First-principles data

In2Ga2B4AsP7 in P1, P1 order with 26% unlike pairs by GGA-PBEsol (remark: doubtful: a label or description may not fit the structure that was computed) -> energy relative to the P1 order with 32% unlike pairs 9.554 meV/atom